The complex formed by an oxygen interstitial defect and phosphorus at the silicon position in beta-silicon nitride in P6_3/m, hexagonal (net spin moment: 1 μB for charge -2, 0 μB for charge -3, metastable defect configuration for charge -2) was studied in HSE06 + one-dimensional multiphonon theory (remark: it has rearranged away from the named sites; one charge is never the lowest (negative U); from an extrapolated curve; other routes probably dominate; such values missed their lab check badly, and real capture can be far faster), where its hole capture cross section by direct multiphonon emission at room temperature for the defect in charge state -3 equals 9.4e-22 cm², its hole capture cross section by direct multiphonon emission at 150 K for the defect in charge state -3 equals 6.7e-22 cm², its hole capture cross section by direct multiphonon emission at 450 K for the defect in charge state -3 equals 2.9e-21 cm², its hole capture coefficient Cp at room temperature by direct multiphonon capture, initial charge state -3 equals 1.1e-14 cm³/s and its Ea of the hole-capture cross-section σp(T) around 300 K (initial charge state q = -3) equals 0.05 eV. the decomposition of adsorbed Mo(N(CH3)2)4 to adsorbed Mo(CH3NCH2)(N(CH3)2)3 and adsorbed H on molybdenum (110) precovered with 14.3 zinc atoms per square nanometer (periodic surface cell of 1.75 square nanometres) was studied in harmonic transition-state theory on RPBE//rev-vdW-DF2 (remark: the barrier may be too high, as the path starts above the reactants' lowest state; may be too fast, as any rise to the separated fragments isn't counted), where its log10(kf/s⁻¹) at 200 °C equals -22.4, its log10(kf/s⁻¹) at 300 °C equals -16.8, its log10(kf/s⁻¹) at 400 °C equals -12.8 and its common logarithm of the reaction probability per molecule striking the surface from the gas at 300 °C equals -34.0. gaseous AlClI (name: chloroiodoaluminium) was studied in binary-encounter-Bethe (BEB) theory on G0W0 levels//ωB97X-D3(BJ) (remark: this method missed its lab check), where its peak electron-impact total ionization cross section (TICS) equals 12.2 Å². Within DFT (PBEsol), beryllium at the indium position in bixbyite indium oxide in Ia-3, cubic (In site of point symmetry C2, +3 charge state, Be displaced from the lattice site on relaxation) is found to have an on-site force constant of Be along the softest direction of 10.4 eV/Å², an intermediate principal value of the onsite force-constant tensor Φii of the beryllium atom of 14.6 eV/Å² and an on-site force constant of Be along the stiffest direction of 17.7 eV/Å².